Calculated properties

interstitial C at the asymmetric 52.2° grain boundary (3 -4 0)/(2 -11 10) (Σ75) in fcc Cu, site ranked 2 of 70 from the most stable by a learned potential, 1.04 solute atoms per nm² by GGA-PBEsol (remark: not checked against measurements) => impurity segregation energy from the most stable site in the copper bulk (negative if the impurity is bound) -0.94 eV